Simulation summary

## interstitial hydrogen near the interface of a HfO2/SiO2 stack on Si0.75Ge0.25(001) strained to the Si lattice, in Si0.75Ge0.25, 0.4 Å from the lower Si0.75Ge0.25(001)/SiO2 interface (no. 4), bonded to 2 Si for q = +1 and 1 Si for q = -1
r²SCAN results
remark: one site in one model; shallow levels aren't counted; its depth differs with its charge
charge state with the lowest formation energy at every Fermi level in the Si0.75Ge0.25 gap: -1 e

## SiO2 on Si0.75Ge0.25(110) strained to the silicon lattice, Si dangling bond (backed by three Si, a centre of the Pb family) with added H near the interface, Si0.75Ge0.25 side of interface 2, d = 0.8 Å
HISS results
remark: one site in one model; shallow levels aren't counted; a lower structure may be missing
charge state with the lowest formation energy at every Fermi level in the Si0.75Ge0.25 gap: 0.00 e